Computed values

Q: What does MEAM (force field) give for Fe7Cr6 (R-3m) (+1% biaxial strain in the (0001) plane)?
A: The energy relative to the unstrained cell is 2.312 meV/atom and the mean in-plane stress, positive in tension is 2.985 GPa.

Task: estimate the PET-OMat-S (machine-learned potential) result for ZnIn4P4Se (R3m, #160) (ε_biax = +0.8% in the (0001) plane).
Answer: energy relative to the unstrained cell 1.192 meV/atom and mean in-plane stress, positive in tension 0.937 GPa

Q: What does GGA-PBEsol give for NdNiAl2 (Cmcm, #63) (under uniaxial strain of +2% in the [001] direction, other dimensions fixed) (remark: doubtful: the cells may be in different spin or electronic states, so their differences needn't come from the stated change)?
A: The energy relative to the unstrained cell is -5.773 meV/atom.

Q: What does PET-OMat-S (machine-learned potential) give for Ba2RuFeO6 (Fm-3m, #225) (uniaxial strain ε = +1.5% along [111])?
A: The energy relative to the unstrained cell is 2.151 meV/atom and the uniaxial stress, positive in tension is 3.399 GPa.

Q: What does SOGGA give for Ge3Sn2SeTe4 (Imm2, #44) (ε_biax = +2% in the (001) plane)?
A: The energy relative to the unstrained cell is 7.091 meV/atom and the mean in-plane stress, positive in tension is 2.111 GPa.

Q: What does MACE-MPA-0 (machine-learned potential) give for Ga2Se2Te (I4_1md, #109) ((100) biaxial strain, ε_∥ = +1%, ε_⊥ = 0)?
A: The energy relative to the unstrained cell is 1.097 meV/atom and the mean in-plane stress, positive in tension is 0.574 GPa.

Q: What does PET-OMAD-S (machine-learned potential) give for Nb3Au2 (I4/mmm, #139) (uniaxial strain ε = -3% along [001])?
A: The energy relative to the unstrained cell is 9.949 meV/atom and the uniaxial stress, positive in tension is -6.352 GPa.

Q: What does GGA-PBEsol give for Ta2Nb2VC5 (R3m) (+0.75% biaxial strain in the (0001) plane) (remark: doubtful)?
A: The energy relative to the unstrained cell is 2.089 meV/atom.

Q: What does MACE-MPA-0 (machine-learned potential) give for NbGe2 (I4/mmm, #139) (ε_biax = -0.75% in the (001) plane)?
A: The energy relative to the unstrained cell is 1.671 meV/atom and the mean in-plane stress, positive in tension is -2.164 GPa.

Q: What does PET-OMat-S (machine-learned potential) give for YGe2 (I4_1/amd, #141) (ε_biax = -1% in the (001) plane)?
A: The energy relative to the unstrained cell is 1.914 meV/atom and the mean in-plane stress, positive in tension is -1.431 GPa.

Task: estimate the MACE-MPA-0 (machine-learned potential) result for Mn3AuN (P-4m2, #115) (ε_biax = -1.5% in the (110) plane) (remark: doubtful).
Answer: energy relative to the unstrained cell 4.616 meV/atom and mean in-plane stress, positive in tension -3.999 GPa

Task: estimate the EAM (force field) result for Ti4PtNiAl6 (Imm2, #44) (ε_biax = -0.5% in the (001) plane).
Answer: energy relative to the unstrained cell 0.259 meV/atom and mean in-plane stress, positive in tension -0.527 GPa

Task: estimate the MACE-MPA-0 (machine-learned potential) result for SrV10O15 (Cmce) (+2% uniaxial strain along [010]).
Answer: energy relative to the unstrained cell 2.101 meV/atom and uniaxial stress, positive in tension 3.013 GPa

Task: estimate the GFN1-xTB (tight binding) result for Ge3Si (P21/m) (-1% biaxial strain in the (001) plane).
Answer: energy relative to the unstrained cell 2.063 meV/atom and mean in-plane stress, positive in tension -1.404 GPa

Task: estimate the r²SCAN result for Cu2CdO4 (I41/a) (-1.5% biaxial strain in the (001) plane).
Answer: energy relative to the unstrained cell 3.844 meV/atom and mean in-plane stress, positive in tension -3.601 GPa

Task: estimate the r2SCAN+D3(BJ) result for W2MoS2Se2Te2 (P3m1, #156) ((0001) biaxial strain, ε_∥ = +3%, ε_⊥ = 0).
Answer: energy relative to the unstrained cell 25.66 meV/atom and mean in-plane stress, positive in tension 6.011 GPa